DFT results

Ag3AsO4 [P-1], neutral As interstitial, 32-atom cell, from the pure elements | HSE06 (remark: doubtful: it includes the strain energy of another functional's geometry) | ΔE$_{f}$ 2.7 eV
PtSn$_{3}$S$_{6}$Te$_{2}$ [Cm], neutral missing Te atom (next to 1 Pt and 2 Sn), pure-element reservoirs, 24-atom supercell | r2SCAN | ΔE$_{f}$ 1.0 eV
WNb$_{2}$Si$_{3}$C$_{6}$ [P3m1], neutral missing C atom (site 5 of 6), pure-element reservoirs, 48-atom supercell | PBEsol | ΔE$_{f}$ 0.7 eV
Zn2SnSi2O8 [C2/m], neutral H interstitial, 26-atom cell, from the pure elements | WC (remark: doubtful: it includes the strain energy of another functional's geometry) | ΔE$_{f}$ 0.2 eV
rubidium hydrogen sulfide [Cmcm], neutral missing Rb atom, pure-element reservoirs, 24-atom supercell | r2SCAN | ΔE$_{f}$ 4.1 eV
MoW$_{3}$S$_{2}$Te$_{6}$ [Pmm2], neutral missing W atom (site 3 of 3), pure-element reservoirs, 24-atom supercell | LDA (remark: doubtful: it includes the strain energy of another functional's geometry) | ΔE$_{f}$ 2.6 eV
MnPbNa$_{2}$Br$_{6}$ [R3], neutral Pb antisite on the Br site (site 2 of 2), pure-element reservoirs, 30-atom supercell | PET-OMat-S (machine-learned potential) | ΔE$_{f}$ 3.7 eV
Y2AgAl8 [P4/mmm], neutral Ag-on-Al antisite (site 3 of 3), 33-atom cell, from the pure elements | r2SCAN | ΔE$_{f}$ -0.2 eV
ordered AlAs$_{0.75}$Sb$_{0.25}$ [P3m1], neutral Al antisite on the As site (site 4 of 6), pure-element reservoirs, 64-atom supercell | r2SCAN (remark: doubtful) | ΔE$_{f}$ 3.7 eV
Au$_{5}$Ba$_{2}$As$_{3}$ [P$\bar{4}$m2], neutral Kr interstitial, pure-element reservoirs, 30-atom supercell | HSE06 (remark: doubtful: it includes the strain energy of another functional's geometry) | ΔE$_{f}$ 3.3 eV
NiPt$_{2}$Co$_{4}$Fe$_{3}$ [P4mm], neutral missing Co atom (site 4 of 4), pure-element reservoirs, 40-atom supercell | PBEsol | ΔE$_{f}$ 1.2 eV
Zn$_{2}$AgBa [R$\bar{3}$m], neutral N interstitial, pure-element reservoirs, 32-atom supercell | PBEsol | ΔE$_{f}$ -0.3 eV
As2SSe2 [P-1], neutral S-on-As antisite (next to 3 Se), 50-atom cell, from the pure elements | HSE06+D3(BJ) (remark: doubtful: it includes the strain energy of another functional's geometry) | ΔE$_{f}$ 0.8 eV
chalcopyrite silver aluminum disulfide, neutral missing Ag atom, pure-element reservoirs, 40-atom supercell | PBEsol | ΔE$_{f}$ 1.1 eV
Ag2SnSb [P21/m], neutral H interstitial, 32-atom cell, from the pure elements | PET-OMat-S (machine-learned potential) | ΔE$_{f}$ 0.6 eV
ordered Sc$_{0.625}$Al$_{0.375}$N [P4mm], neutral missing Al atom (site 2 of 2), pure-element reservoirs, 32-atom supercell | MS-B86bl (remark: doubtful: it includes the strain energy of another functional's geometry) | ΔE$_{f}$ 7.4 eV